First-principles data

Calculations on orthorhombic Mo3Ag (Cmmm) with HSE yield a calculated VBM–CBM gap of 0.0 eV.
Calculations on rhombohedral Mg8Ag6Sn(10-11) (R-3) (film 12.8 angstroms in thickness) with GGA-PBEsol yield a calculated VBM–CBM gap of 0.0 eV.
Calculations on monoclinic RhRu3Ni2 (Pm) with PBEsol+DMFT yield a calculated VBM–CBM gap of 0.0 eV.
Calculations on cubic Mg6BiSbN (F-43m) with PBEsol+D3(BJ) yield a calculated VBM–CBM gap of 0.0 eV.
Calculations on the (010) surface of GeSiO4 (Cmmm) (6.1 Å film) with HSEsol yield a calculated VBM–CBM gap of 4.6 eV.
Calculations on monoclinic Al2TaNbO8 (Cm) with SCAN yield a calculated VBM–CBM gap of 4.2 eV.
Calculations on orthorhombic Cu2SiSe3 (Cmc21) with N12 yield a calculated VBM–CBM gap of 0.7 eV.
Calculations on trigonal AlGeO3(11-20) (P-31m) (film 9.7 angstroms in thickness) with HSE yield a calculated VBM–CBM gap of 4.0 eV.
Calculations on orthorhombic ZrHf3TaCo (Imm2) with HSE yield a calculated VBM–CBM gap of 0.0 eV.
Calculations on the (010) surface of LiAuP2 (C2/m) (11.3 Å film) with HSEsol yield a calculated VBM–CBM gap of 0.0 eV.
Calculations on the (100) surface of CaCo2Si2 (I4/mmm) (5.8 Å film) with HSEsol yield a calculated VBM–CBM gap of 0.0 eV.
Calculations on the (11-20) surface of InAl3PAs3 (P3m1) (4.0 Å film) with N12 yield a calculated VBM–CBM gap of 2.1 eV.
With HSE, we obtain for the (100) surface of LaPtGa2Al (Imm2) (17.0 Å film) a calculated VBM–CBM gap of 0.0 eV.
Calculations on monoclinic Co8BC3 (C2/m) with HSE yield a calculated VBM–CBM gap of 0.0 eV.
With HSE03, we obtain for BaCoTaO5 (C2/c) a calculated VBM–CBM gap of 2.1 eV.
With PBEsol+DMFT, we obtain for cubic IrRhZnAl (P-43m) a calculated VBM–CBM gap of 0.0 eV.